DFT results

Compound, System, Functional, Remark, Result
gaseous SiH3O⁺, "singlet, rearranged, cation of: siloxy radical", ωB97X-D3(BJ), -, Hirshfeld charge on the O atom -0.22 e
gaseous OCH3⁺, "singlet, rearranged, cation of: methoxy radical", ωB97X-D3(BJ), -, Hirshfeld charge on the O atom 0.03 e
gaseous OtBu⁺, "singlet, rearranged, cation of: tert-butoxyl radical", ωB97X-D3(BJ), -, Hirshfeld charge on the O atom -0.01 e
gaseous OF⁺, "triplet, cation of: oxygen monofluoride", ωB97X-D3(BJ), -, Hirshfeld charge on the O atom 0.58 e; Hirshfeld charge on the F atom 0.42 e; Hirshfeld spin population on the O atom 1.48; Hirshfeld spin population on the F atom 0.52
gaseous cyclopentanone, -, ωB97X-D3(BJ), -, Hirshfeld charge on the O atom -0.27 e; Hirshfeld charge on the C atom that bears no H 0.15 e; least positive Hirshfeld charge on one CH2 group 0.02 e; most positive Hirshfeld charge on one CH2 group 0.04 e
gaseous PhOMe⁻, "doublet, in loosely held pieces, anion of: anisole", ωB97X-D3(BJ), the ion is at best metastable, Hirshfeld charge on the O atom -0.41 e; Hirshfeld spin population on the O atom 0.00
gaseous HOI, name: hypoiodous acid, ωB97X-D3(BJ), -, Hirshfeld charge on the O atom -0.28 e; Hirshfeld charge on the H atom 0.17 e; Hirshfeld charge on the I atom 0.10 e